When C substituting for Si at the coincidence interface of Si-terminated NiSi2(111) with Si-terminated 3C-SiC(111) (one solute atom per 1.13 nm², matched at 9:13 surface cells, rotated by 13.9°, SiC strained by 2.9% and 2.9%) is calculated with DFT (r2SCAN) (remark: this method missed its lab check; an idealized interface, with no sites tried inside the SiC; the conductor would break within itself first; includes a transfer of charge that parted faces wouldn't have), the change in ideal work of separation per segregant atom, Rice-Wang thermodynamic model, segregant on the SiC fracture surface (negative if embrittling) is -0.21 eV and the ΔW_sep (solute on the SiC fracture surface) is -0.03 J m⁻².
We ran HSE06 on r2SCAN geometries on an O atom (bonded to 3 Ga; 3.12 Å from the defect) at an O vacancy (charge +2; the missing O was bonded to 3 Ga; nearest metals Ga at 2.2 Å, Ga at 2.3 Å, Ga at 2.4 Å, Ga at 2.9 Å and Ga at 3.3 Å) in amorphous ternary oxide containing gallium and zinc in a mole ratio of 5 to 1 (remark: such values missed their lab check; a learned potential made the glass) and found that its ¹⁷O quadrupole coupling constant (C_Q) is 5.57 MHz.
We ran RPBE on PBEsol geometries on Ga on W's site at the 1/2⟨111⟩ 71° mixed dislocation in W [Im-3m, No. 229] (b = 1/2⟨111⟩, line direction ⟨111⟩, slip plane (110), defect spacing of 8.2 Å along the line) (remark: the same calculation in r2SCAN missed its lab check) and found that its defect–dislocation interaction energy, with attraction counted as positive is 0.85 eV.
When N on O's site next to a vacancy of O in ZrSiO4 [I41/amd] (charge 0, spin 1/2, about Cs symmetry, nucleus: O with 1 Si at 1.63 Å and 2 Zr at 2.13 to 2.26 Å, 1.63 Å from the atom with the most spin, mean of 2 alike) is calculated with r2SCAN on HSE06 geometries (remark: this charge is never the stable one), the ¹⁷O quadrupolar coupling constant CQ is -2.69 MHz and the Voronoi atomic spin population ρ is 0.042 electrons.
When cubic SiC (3C, F-43m) with 3.12% of the carbon atoms replaced by manganese (1.5×10²¹ cm⁻³) (dopants neutral and periodically arranged, cell fixed at undoped r2SCAN, Wyckoff site symmetry m, no SOC) is calculated with LAK on r2SCAN geometries (remark: not checked against measurements; another form is close in energy, and other methods may prefer it; the valence band edge is ill-defined), the theoretical mean energy of the third-lowest minority-spin Mn d level in the gap (above the valence band edge) is 1.62 eV, the theoretical bottom of the third-lowest minority-spin Mn d level in the gap (above the valence band edge) is 1.53 eV, the theoretical top of the third-lowest minority-spin Mn d level in the gap (above the valence band edge) is 1.74 eV, the filling of the third-lowest minority-spin Mn d level in the gap is 100 % and the share on Mn of the third-lowest minority-spin Mn d level in the gap is 66 %.
We ran PBEsol on rescaled r2SCAN geometries on a free-standing 3.22 nm thick (010) film of ZrSi2 [Cmcm, No. 63] (21-atomic-layer slab, both surfaces Si-terminated, unrelaxed spacing of 2.14 Å to the subsurface Zr layer, T = 300 K, transport along [100]) (remark: not checked against measurements) and found that its ballistic conductance divided by width (Gb/W) is 14.5 G₀/nm, its Sharvin conductance per unit area is 0.352 ×10¹⁵ S/m², its ballistic conductance per unit area relative to bulk is 1.04 and its fraction of bulk conductivity at the same constant scattering time is 0.836.
When the reaction chd* → cyclo[CH2CHCHCHCHCH]* + H* on Ir(111) precovered with 2.5 Me-amd per nm² (1.61 nm² cell, Me-amd: N,N'-dimethylacetamidinate, chd: 1,3-cyclohexadiene) is calculated with RPBE//rev-vdW-DF2 (remark: the clean surface's cell may differ in width), the coverage-induced shift of the transition-state energy from its clean-surface value, both relative to the gas phase is 2.15 eV.
When polar orthorhombic ZrO2 (space group 29) with cation-site Pr at 6.25% and compensating O vacancies on 1.56% of the O sublattice (zero stress, single Zr30Pr2O63 SQS, lowest-energy unconstrained switching path found, 32 f.u. reversed) is calculated with r2SCAN+rVV10 (remark: 4f levels left out), the V‡ per cation site is 34.56 Å3 and the theoretical band gap Eg (at the transition state) is 4.01 eV.
When a substitutional Mg impurity at the Ga site paired with a substitutional Mg impurity at the Ga site (Mg_Ga–Mg_Ga) in monoclinic Ga2O3 (charge 0, spin 1, on the Ga site with 4 O at a mean 1.84 Å and the Ga site with 6 O at a mean 2.00 Å, about C1 symmetry, nucleus: Mg with 4 O at 1.87 to 1.99 Å, part of the defect, 1.97 Å from the atom with the most spin) is calculated with DD-PBE0 on HSE06 geometries (remark: the isotropic part lacks core polarization), the ²⁵Mg Fermi contact term a_iso is 3.00 MHz and the ²⁵Mg axial hyperfine parameter b (A∥ = a + 2b) is 0.12 MHz.
We ran LAK on r2SCAN geometries on an O atom (bonded to 3 In and 1 Zn; 2.68 Å from the defect) at an O vacancy (charge 0; the missing O was bonded to 1 In and 3 Zn; nearest metals Zn at 1.9 Å, In at 2.2 Å, Zn at 2.3 Å, Zn at 2.3 Å and In at 3.3 Å) in amorphous ternary oxide containing indium and zinc in a mole ratio of 2 to 1 (remark: such values missed their lab check; a learned potential made the glass; includes a lasting rearrangement of the glass) and found that its ¹⁷O quadrupole coupling constant (C_Q) is -1.22 MHz.
When a substitutional Co impurity at the Hf site (Co_Hf) in HfSiO4 [I4_1/amd, No. 141] (charge-state-specific ground-state geometry) is calculated with DD-r2SCAN (remark: not checked against measurements), the V_rel (q = -1, EF = VBM) is -3.6 Å3 and the relaxation volume in charge state -1 with the Fermi level at the conduction band minimum is -7.5 Å3.
When a near-interface O vacancy with 2 N substituted for 2 O beside it, for amorphous HfO2 on amorphous In2O3 (within non-crystalline HfO2, 2.0 Å from interface no. 1) is calculated with DFT (r2SCAN) (remark: one site in one model; one charge is only metastable; a nearby site is lower; a lower state of another sort isn't counted; includes a wider rearrangement of the stack; an unsure charge correction; the same calculation in HSE06 missed its lab check), the (+5/+4) charge transition level above the VBM of amorphous In2O3 is 1.26 eV.